{"compound": "In3PAs2", "space_group": "P-3m1, No. 164", "method": "rMS-RPBEl", "remark": "doubtful", "density of states within about 0.2 eV of the Fermi energy [states/eV per atom]": 0.481}
{"compound": "WNb2S4Se2", "space_group": "P3m1, No. 156", "system": "+3% biaxial strain in the (0001) plane", "method": "rev-vdW-DF2", "density of states within about 0.2 eV of the Fermi energy [states/eV per atom]": 0.710, "strain energy Es [meV atom⁻¹]": 23.62, "⟨σ∥⟩ (tension positive) [GPa]": 6.016}
{"compound": "Ca2HfNb3Ir4", "space_group": "C222", "method": "vdW-DF-cx", "density of states within about 0.2 eV of the Fermi energy [states/eV per atom]": 0.395}
{"compound": "Y4Co4InGa", "space_group": "C2, No. 5", "system": "spins ferromagnetic", "method": "LDA", "density of states within about 0.2 eV of the Fermi energy [states/eV per atom]": 0.871, "largest local magnetic moment (spin contribution) [μ_B]": 0.000}
{"compound": "NbIr3Ga2", "space_group": "P4/mmm", "system": "at 5 GPa", "method": "vdW-DF-C09", "density of states within about 0.2 eV of the Fermi energy [states/eV per atom]": 0.291}
{"compound": "Nb3B4", "space_group": "Immm, No. 71", "method": "WC", "density of states within about 0.2 eV of the Fermi energy [states/eV per atom]": 0.295}
{"compound": "HfPd", "space_group": "P4/nmm", "system": "+1.5% biaxial strain in the (110) plane", "method": "r2SCAN+rVV10", "density of states within about 0.2 eV of the Fermi energy [states/eV per atom]": 0.817}
{"compound": "Ti2Cu7", "space_group": "Fmmm", "method": "GGA-PBEsol", "density of states within about 0.2 eV of the Fermi energy [states/eV per atom]": 0.689}
{"compound": "ZrPt2Si2", "space_group": "I4/mmm, No. 139", "system": "on the lattice of ZrNi2Si2", "method": "GGA-PBEsol", "density of states within about 0.2 eV of the Fermi energy [states/eV per atom]": 0.532, "elastic tensor component C11 [GPa]": 194.7, "elastic tensor component C12 [GPa]": 580.6, "elastic tensor component C13 [GPa]": 359.2, "elastic tensor component C33 [GPa]": 606.3, "elastic tensor component C44 [GPa]": 98.92}
{"compound": "Ru (ruthenium)", "space_group": "Fm-3m, No. 225", "system": "+1% biaxial strain in the (111) plane", "method": "r²SCAN", "density of states within about 0.2 eV of the Fermi energy [states/eV per atom]": 1.059, "average electron speed at the Fermi level [10⁵ m/s]": 6.958, "strain energy Es [meV atom⁻¹]": 5.942, "⟨σ∥⟩ (tension positive) [GPa]": 6.922}
{"compound": "RuZrNbN2", "space_group": "R3m", "method": "rSCAN", "density of states within about 0.2 eV of the Fermi energy [states/eV per atom]": 0.542}
{"compound": "Ni3Fe", "space_group": "Pmmn", "system": "-2% biaxial strain in the (001) plane", "method": "GAM", "density of states within about 0.2 eV of the Fermi energy [states/eV per atom]": 0.814, "spin polarization around the Fermi energy [%]": -65.06, "largest local magnetic moment (spin contribution) [μ_B]": 2.929, "observed": "unstrained Ni3Fe (Pm-3m): ordered moment = 3 μB (for Fe, ordered alloy, approximate value, neutron scattering)"}